Calculated properties

r²SCAN+rVV10 gives a surface O atom (bonded to Si, and to B of the adsorbate; 0.1 Å below the adsorbate-free surface's top heavy atom; one of 2 alike) beside the adsorbed product of the step O-H* + O-BCl2* → (O)2BCl* + HCl (earlier: BCl3 binds at O-H and loses Cl as HCl) on α-cristobalite SiO2(101) slab with single (Q3) silanols at a coverage of 4.9 nm⁻² (coverage 0.61 × 10¹⁴ cm⁻²) (remark: the product may have lower forms) a d_O-Si of 1.64 Å and a r(O_surf–B_ads) of 1.36 Å.